Computed values

## gaseous CoEt(CO)3, name: tricarbonyl(ethyl)cobalt
ωB97M-V//ωB97X-D3(BJ) results
E(cation//cation) − E(cation//neutral): -0.74 eV

## bare tungsten(110), reaction AlMe3 → AlMe2* + Me* (AlMe3 = trimethylaluminium) at a full inhibitor layer of bis(dimethylamino)dimethylsilane (bound by SiMe2(NMe2)2 → SiC4H12N* + C2H6N*; 1.3 per nm²), in-plane cell area 1.48 nm², pressure of the gas 10 Pa
transition-state theory on r2SCAN+rVV10 results
remark: not checked against measurements; from a constrained structure, not a true saddle; the product can fall back, so it assumes a further step that takes 1 s; the top may be a constrained point on the way into the layer; with estimated vibrations
log10 of the net rate per site in s⁻¹ at 150 °C, ignoring competing reactions: -5.6
log10 of the net rate per site in s⁻¹ at 250 °C, ignoring competing reactions: -7.4
log10 of the net rate per site in s⁻¹ at 350 °C, ignoring competing reactions: -8.6

## Cl adsorbed on clean NiAl(110), coverage 17.3 nm⁻², removal of one surface atom as Ni(g), 0.92 nm² supercell
RPBE//r2SCAN+rVV10 results
remark: not checked against measurements; a rebuilt layer, which a real surface needn't reach; an upper bound; r2SCAN+rVV10's magnetism here may be an artefact
energy cost of removal at the easiest site found, with any ligands abstracted from the surface: 3.99 eV

## bare wurtzite ZnO(10-10), ordered monolayer of the thiol C4H10S (R-SH → RS* + H*, R = butyl, H* on a surface anion)
optB88-vdW on rev-vdW-DF2 geometries results
remark: not checked against measurements; a small difference, which magnifies errors
ΔE per added molecule (2.98 → 3.98 molecules/nm², ΔE < 0 favorable): -2.1 eV
ΔE per added molecule (3.98 → 4.47 molecules/nm², ΔE < 0 favorable): -1.4 eV

## gas-phase abstraction Ni(EtCp)2 + OH → Ni(cyclo[C(CHCH3)CHCHCHCH])(EtCp) + H2O
r2SCAN-D4//ωB97X-D3(BJ) results
remark: the same calculation in ωB97M-V missed its lab check on activation energies
ΔH‡(298 K) relative to separated reactants on the doublet surface: -83.6 kJ mol⁻¹

## adsorbate-free CoSi<sub>2</sub>(111) cut to expose an intact Si-Co-Si sandwich layer, C atom (bonded to 3 H and O) of intact adsorbed SiMe3(OMe), areal coverage of 0.91 per square nanometer
RPBE ΔSCF on r2SCAN+rVV10 geometries results
remark: its lab check passed, but had no case like this
carbon 1s electron binding energy below the Fermi level after calibration against a single experimental peak: 286.31 eV

## antipolar o-Hf<sub>0.5</sub>Zr<sub>0.5</sub>O<sub>2</sub> (Pbca) with 6.25% Y cation substitution compensated by 1.56% vacancies on the O sublattice, Hf<sub>15</sub>Zr<sub>15</sub>Y<sub>2</sub>O<sub>63</sub> SQS supercell, one configuration, matched to the polar phase's (001) plane at -2% biaxial strain, own lowest-energy orientation
r2SCAN meta-GGA results
remark: not checked against measurements
shortest cell edge in the pseudocubic setting: 4.965 Å
middle pseudocubic lattice parameter: 5.172 Å
longest edge of the pseudocubic cell: 5.274 Å

## thermal ALD of TiAl on Al-terminated γ-TiAl(110) from TiF4, then AlH(CH3)2, doses: 10 Pa for 2 s then 100 Pa for 10 s, with 5 s purges
a mean-field microkinetic model on r2SCAN+rVV10//rev-vdW-DF2 (worse than guessing on published processes) results
remark: this model missed its lab check; some by-products' volatility is assumed; saturation is unsure, as dense layers rebuild the surface; the slab's lower magnetic state isn't used; self-limited growth, off the film's composition, with solid Al4C3 favoured
net Al deposition per ALD cycle at 200 °C: 1.8 atoms/nm²
net Ti deposition per ALD cycle at 200 °C: 0.23 atoms/nm²